[DFT-r2SCAN] LaNiBN in P4/nmm (remark: without LO-TO splitting): highest zone-center phonon frequency = 985 cm-1
[DFT-r2SCAN] Pb2Hg3Te5 in I-4m2: density = 6.821 g/cm³, mean distance to the nearest neighbour = 2.919 Å, lattice constant a = 4.768 Å, lattice constant c = 35.42 Å, mean distance from the Pb site to its 4 nearest neighbours = 3.144 Å
[DFT-r2SCAN] ScIn2N3 in P-3m1, (0001) in-plane biaxial strain of -1.5%: energy relative to the unstrained cell = 8.280 meV/atom, mean in-plane stress, positive in tension = -7.000 GPa
[DFT-PBEsol] CuAl2-type Ta2Ni, (001) in-plane biaxial strain of -3% (remark: without LO-TO splitting): highest zone-center phonon frequency = 313 cm-1
[DFT-r2SCAN] HfSe in P-6m2: density of states within about 0.2 eV of the Fermi level = 0.069 states/eV per atom
[EAM (force field)] alpha-titanium in P63/mmc, +2.4% biaxial strain parallel to (10-10), zero out-of-plane strain: energy relative to the unstrained cell = 15.22 meV/atom, mean in-plane stress, positive in tension = 5.412 GPa
[PET-OMat-S (machine-learned potential)] Ni5Tl in Cmmm: bulk modulus = 159 GPa
[DFT-PBEsol] Y3Au2Ga in P4/mmm, +1.5% strain along the [100] axis, no transverse cell relaxation (remark: without LO-TO splitting): highest zone-center phonon frequency = 165 cm-1